{"formula": "the Σ29 (423)[11-2] symmetric tilt grain boundary in diamond-cubic Ge", "xc": "r²SCAN", "remark": "a lower structure may exist; may depend on the cell's size", "distance of closest approach between Ge atoms [Å]": 2.37}